Simulation summary

the reaction CCC* → C2* + C* on Al/Ru-terminated RuAl(110); optB88-vdW//rev-vdW-DF2 (remark: the same calculation in rev-vdW-DF2 missed its lab check); forward activation barrier from the adsorbed reactant 1.00 eV
the gas-phase dissociation AlCl2(iPr-amd) → AlCl2 + iPr-amd, iPr-amd: N,N'-diisopropylacetamidinato; ωB97M-V//ωB97X-D3(BJ) (remark: not checked against measurements); 0 K bond dissociation energy 5.52 eV
TaAl3 (I4/mmm), D022 structure, under a constant hydrostatic pressure of 8 GPa, in tension along [001], other stresses relaxed, stress and strain counted from the hydrostatic state; r2SCAN meta-GGA (remark: past the first instability in r2SCAN); volume strain ε$_{V}$ in tension at ε = 32.5% 25.5 %
bare AlN(10-10), ordered monolayer of the thiol C11H22S (R-SH → RS* + H*, R = undec-10-enyl, H* on a surface anion), 4.32 molecules per nm², 2 per cell; rev-vdW-DF2 (remark: this kind of calculation missed its lab check; such changes were mostly too negative); work function shift relative to the uncoated surface, from the vacuum potential step in the absence of band bending -0.14 eV
bare monoclinic ZrO2(-111), etch step *ZrF + HF(g) → *ZrF-F + H (on 1 O), where F is shared with Zr (HF splitting its H-F bond; once the site has reacted with 1 HF), 1.33 nm² cell; r2SCAN+rVV10 (remark: not checked against measurements; a higher saddle may lie on the way; the saddle covers only a later part of the step; the saddle covers only part of the step); energy barrier for the back reaction 0.07 eV
rhombohedral LaAlO3 (R-3c), Ca on La's site next to F on O's site, charge 0, atom: Ca with 1 F at 2.51 Å, 11 O at 2.52 to 2.87 Å and 2 Al at 3.15 Å, part of the defect; HSE06 ΔSCF on r2SCAN geometries (remark: such values missed their lab check, which had only other elements); Ca 2p core-level binding energy shift relative to substitutional Ca on the La site in charge state -1 0.28 eV
β-Si$_{3}$N$_{4}$(0001) (6.0 NH$_{2}$/nm², 6.0 NH/nm²), surface N atom (bonded to 2 Si, and to Hf of the adsorbate; 1.5 Å below the adsorbate-free surface's top heavy atom) beside the adsorbed product of the step Hf-N-H* + Si2Cl6 → Hf-N-Si(SiCl3)Cl2* + HCl (earlier: HfCl4 binds at N-H and loses Cl as HCl, then NH3 replaces the grafted group's Cl with NH2, releasing HCl (three times); SiCl3 = trichlorosilyl), coverage = 0.67/nm2; PBEsol ΔSCF on r2SCAN+rVV10 geometries (remark: its lab check passed, but had no case like this; the product may have lower forms); N 1s core-level binding energy (CLBE, from the surface's pre-adsorption vacuum level, aligned to one measured peak) 399.87 eV; N 1s binding energy shift relative to the substrate peak -0.68 eV
amorphous In-Ga oxide (In:Ga = 1:2), O atom (bonded to 1 In and 2 Ga; 3.03 Å from the defect) at interstitial H (charge -1; as H on metal; nearest metals Ga at 1.7 Å, In at 1.9 Å, Ga at 3.1 Å, Ga at 3.2 Å and In at 3.2 Å); r2SCAN meta-GGA (remark: such values missed their lab check; a learned potential made the glass; usually not the lowest form at this charge; includes a lasting rearrangement of the glass); ¹⁷O C_Q 4.39 MHz; η$_{Q}$ 0.80
AlH$_{2}$(acac)(a) → AlH$_{2}$(a) + acac(a) on iridium(111), acac: acetylacetonate; RPBE//rev-vdW-DF2 (remark: a bond is so stretched that an adsorbate may be little more than its pieces; the barrier may be far too high, as the path may not begin at the reactant's lowest pose); forward activation barrier from the adsorbed reactant 3.42 eV
nitrogen interstitial in the subsurface region of ZrSi$_{2}$(021) (Si-terminated), axes c < a < b, the most weakly bound atom of an adsorbed layer of 4.9 N atoms/nm² (3 per cell), with the others left on the surface, most stable site up to 2.58 Å deep; BEEF-vdW on rescaled rev-vdW-DF2 geometries (remark: the same calculation in rev-vdW-DF2 missed its lab check on pure metals); energy relative to the N adatom 0.20 eV
clean GaN(10-10) slab, surface Ga atom (bonded to 3 N, and to C of the adsorbate; level with the adsorbate-free surface's top heavy atom; one of 2 alike) beside intact adsorbed MgCp2, coverage = 1.01/nm2; PBEsol ΔSCF on r2SCAN+rVV10 geometries (remark: its lab check passed, but had no case like this; partly dissociated, with a bond stretched by over 18%); Ga 2p3/2 binding energy shift relative to the substrate peak 0.15 eV
HfO$_{2}$, primary knock-on oxygen atom, baddeleyite-type P2_1/c (a < b < c, β = 99°), 3-fold coordinated by Hf, 192 atoms, T = 0 K, PKA direction [1 -0.98 0.34], 17° from the direction toward a bonded neighbour, passing 0.6 Å from the Hf atom 2.0 Å ahead; r2SCAN molecular dynamics (remark: this method missed its lab check in oxides; the pseudopotentials are a few % off in the closest collision; from the kinematics of one head-on collision with a free atom); kinematic threshold energy E$_{th}$ of incident H ions for any lasting lattice damage 184 eV; kinematic threshold energy E$_{th}$ of incident He ions for any lasting lattice damage 64.0 eV; kinematic threshold energy E$_{th}$ of incident B ions for any lasting lattice damage 42.6 eV; kinematic threshold energy E$_{th}$ of incident F ions for any lasting lattice damage 41.3 eV; kinematic threshold energy E$_{th}$ of incident Ar ions for any lasting lattice damage 50.2 eV; kinematic threshold energy E$_{th}$ of incident As ions for any lasting lattice damage 70.7 eV
an extra N atom in amorphous Ir45Ta55, in one cell, at the highest saddle of the easiest endless path, with nearby atoms Ta 1.93, Ir 1.97, Ta 2.16, Ta 2.22 Å away, without zero-point energy; RPBE on rescaled r2SCAN geometries (remark: not checked against measurements; for H in metallic glasses such barriers are mostly above the measured ones; a learned potential made the glass); energy barrier to permeation per permeating atom measured from gas-phase N$_{2}$ 0.86 eV; activation barrier for diffusion 2.98 eV
α-cristobalite SiO$_{2}$(101) slab carrying 4.9 OCH$_{3}$ per nm² of surface, In atom (in C2H6In; bonded to 2 C, and to O of the surface) of reacted InMe3 (split into C2H6In (on O) and C2H6 (with CH3 from the slab, with no bond to the surface)), coverage = 0.61/nm2; r2SCAN ΔSCF on r2SCAN+rVV10 geometries (remark: its lab check passed, but had no case like this; its calibration, in a metal, may not carry over; other products may be lower); In 3d5/2 core-level binding energy (CLBE, from the surface's pre-adsorption vacuum level, aligned to one measured peak) 449.58 eV
inverse spinel Zn$_{2}$SnO$_{4}$ (P4$_{1}$22, no. 91), Na$_{Sn}$; DD-RSH-CAM (remark: a charge may not be stable; the host's gap may be too wide); acceptor level (0/−1) above E$_{v}$ 3.01 eV; acceptor level (0/−1) below E$_{c}$ 1.77 eV; double acceptor level (−1/−2) above E$_{v}$ 3.10 eV; double acceptor level (−1/−2) below E$_{c}$ 1.68 eV
bare Mo(110), C atom (bonded to O and Co, and to 3 Mo of the surface; one of 2 alike) of intact adsorbed Co(CO)3(NO), coverage 0.89 per nm²; PBEsol ΔSCF on r2SCAN+rVV10 geometries (remark: its lab check passed, but had no case like this); C 1s core-level binding energy relative to E$_{F}$ (calibrated against one experimental peak) 284.99 eV
B1 MgO, Sc$_{Mg}$-B$_{Mg}$, charge +1, Cs symmetry, atom: the defect's B, with 3 O and 3 Mg as neighbours; r2SCAN meta-GGA; highest local vibrational mode (LVM) frequency with only this atom allowed to move 691 cm-1; second-highest vibrational wavenumber from the single-atom partial Hessian (all other atoms frozen) 657 cm-1; Einstein wavenumber along the softest principal axis (all other atoms fixed) 639 cm-1
gaseous PtCp2⁺, doublet, cation of: bis(cyclopentadienyl)platinum; ωB97X-D3(BJ); E$_{ZPE}$ 4.587 eV
bare Ge(100), with buckled dimers (p(2×2)), Cl atom (bonded to Ge of the surface) of the adsorbed product of the step AlCl3 → AlCl2* + Cl*, coverage 0.78 per nm²; r2SCAN ΔSCF on r2SCAN+rVV10 geometries (remark: its lab check passed, but had no case like this; the product may have lower forms); Cl 2p3/2 core-level binding energy (CLBE, from the surface's pre-adsorption vacuum level, aligned to one measured peak) 203.04 eV
Si(111) with a full monolayer of OH in on-top sites, Zr atom (in Cl3Zr; bonded to 3 Cl, and to 3 O of the surface) of reacted ZrCl4 (split into Cl3Zr (on O) and Cl (with no bond to the surface)), coverage = 0.87/nm2; PBEsol ΔSCF on r2SCAN+rVV10 geometries (remark: not checked against measurements; an idealized termination; other products may be lower; less sure, as electrons probably drifted into a level that the hole pulls down; less sure for a transition metal in a compound); Zr 3d5/2 XPS peak shift in binding energy, referenced to Zr with 4 bonded Cl neighbours in ZrCl$_{4}$ vapour -2.46 eV
orthorhombic Hf$_{0.5}$Zr$_{0.5}$O$_{2}$(100) slab supported on non-crystalline SiO$_{2}$, O atom (bonded to 1 H at 0.98 Å, 1 Si at 1.67 Å and 1 Hf at 2.35 Å; bonded to the added H; 0.5 Å into the amorphous SiO2 from the interface) at an O vacancy with added 2 H (charge +4; 0.7 Å into the amorphous SiO2 from the interface) in a stack; PBEsol ΔSCF on HSE06 geometries (remark: atoms' shifts narrowly missed their lab check; one small model of the interface; the alloy is an ordered stand-in; the passivant doesn't stay bonded at the defect); defect-induced shift in the O 1s binding energy of the same atom 2.97 eV; O 1s initial-state shift referenced to the same atom without the defect 2.35 eV; core-hole screening contribution to the O 1s shift with respect to the same atom in the absence of the defect 0.62 eV
a-InGaZnO (In:Ga:Zn = 3:2:1), In atom (neighbours O at 2.07, 2.12, 2.17 and 2.22 Å; H at 1.94 Å; nearest metal In at 3.25 Å; 1.94 Å from the defect) at an O vacancy holding one H (charge 0; as H on metal; the missing O was bonded to 2 In, 1 Ga and 1 Zn; nearest metals Zn at 1.9 Å, Ga at 2.0 Å, In at 2.5 Å, In at 3.0 Å and In at 3.6 Å); HSE06 on r2SCAN geometries (remark: a learned potential made the glass; it may ionize in a larger cell; this form is never the stable one in HSE06); atomic s spin population ρ$_{s}$ in the PAW sphere 0.019 electrons; p-orbital spin population in the atom's PAW sphere 0.015 electrons; net spin of d character in the atom's projector augmented-wave sphere 0.004 electrons
subsurface boron occupying an interstitial position in W(100), 1.2 boron atoms per nm², in the most stable of the sites lying 2.15 to 4.3 Å under the surface; BEEF-vdW on rescaled rev-vdW-DF2 geometries (remark: the same calculation in rev-vdW-DF2 missed its lab check on pure metals); E$_{abs}$(B) vs. BH$_{3}$(g) − 3/2 H$_{2}$(g) (exothermic if < 0) 0.90 eV; energy relative to the B adatom 3.20 eV
aqueous cleavage of the Si-As bond of SiF3-AsH2 (a cluster model of arsenic-doped silicon) by water, in neat water with 3 additional explicit waters, associative route; PBE0-D3(BJ)/SMD//B3LYP-D4 (remark: this method missed its lab check); ΔG(separated reactants → reactant complex) at 25 °C 31.8 kJ/mol; Gibbs free energy at 25 °C of adduct intermediate Int1 referenced to the infinitely separated reactants 17.1 kJ/mol; Gibbs free energy of the second intermediate (adduct) relative to the separated reactants at 25 °C 15.1 kJ/mol; G$_{rel}$ of TS3 (breaking Si···As bond, 2 H transfers, zero at separated reactants, 25 °C) 44.0 kJ/mol; relative Gibbs energy of the post-reaction complex (25 °C, separated reactants as zero) -47.6 kJ/mol